Simulation summary

formula & case & theory & lowest zone-centre optic mode frequency (negative when imaginary) [cm⁻¹] \\
\hline
hexagonal close-packed Ar & at 8 gigapascals & r2SCAN+D3(BJ) & 89.94 \\